First-principles data

formula & system & functional & remark & result \\
\hline
adsorbate-free Ru(0001) & Cl atom (in Cl2Si; bonded to Si) of reacted SiH2Cl2 (split into Cl2Si (on Ru) and 2 × H (on Ru)), at a coverage of 0.99/nm² & r2SCAN ΔSCF on r2SCAN+rVV10 geometries & not checked against measurements; other products may be lower & ΔBE(Cl 2p3/2) vs. Cl bonded to Si in SiH$_{2}$Cl$_{2}$(g) (adsorbate-free surface work function Φ added) -2.50 eV; initial-state part of BE(Cl 2p3/2) + Φ(adsorbate-free surface) − BE(2p3/2 of Si-bonded Cl in SiH$_{2}$Cl$_{2}$ gas) 0.05 eV; Cl 2p3/2 core-level shift minus its initial-state part, both relative to Cl bonded to Si in gas-phase SiH$_{2}$Cl$_{2}$ and with the adsorbate-free surface work function added -2.55 eV \\
shorted FeCAP made of (001)-oriented Pca21 Hf$_{0.5}$Zr$_{0.5}$O$_{2}$ and Mo(110) electrodes & 8 cation planes thick, ordered alloy, bcc Mo strained to fit the film, abrupt single-domain model, polarization counted from cubic fluorite, with Ti in place of all the outermost cations at its top interface, at the bottom electrode & PBEsol with a finer k-mesh on r2SCAN+rVV10 geometries & the same calculation in r2SCAN+rVV10 missed its lab check; includes any change in the interface's bonding & change in electron Schottky barrier height on polarization reversal (P away from minus toward the electrode) 0.22 eV \\